Simulation summary

LAK with a full core hole on r2SCAN geometries gives an O atom (of a hydroxyl; neighbours Ga at 1.86 Å (which has 4 O), Zn at 2.04 Å (4 O), Zn at 2.48 Å (5 O); H at 0.985 Å; 0.99 Å from the defect) at interstitial H (charge +1; as a hydroxyl; nearest metals Zn at 2.3 Å, Ga at 2.5 Å, Zn at 2.6 Å, Ga at 2.7 Å and Zn at 3.4 Å) in non-crystalline InGaZnO4 (spectral broadening 1 eV, measured ZnO peak used as the energy calibration standard) (remark: not checked against measurements; a learned potential made the glass) a peak cross-section of the O K-edge absorption (1st of 2 peaks) of 0.99 Mb and a peak cross-section of the O K-edge absorption (2nd of 2 peaks) of 1.43 Mb.